Simulation summary

We ran r²SCAN+rVV10 on the reaction Si(OH)(OtBu)3 → Si(OH)(OtBu)2* + OtBu* (Si(OH)(OtBu)3 = tris(tert-butoxy)(hydroxy)silane) on bare W(110) (1.13 nm² cell) (remark: crowded by its periodic images) and found that its Si–O separation at the saddle point for the bond that breaks is 1.96 angstrom, its lower limit on the imaginary-mode wavenumber at the TS is 91 cm-1 and its zero-point energy of the transition state less that of the separated reactants is -0.13 eV.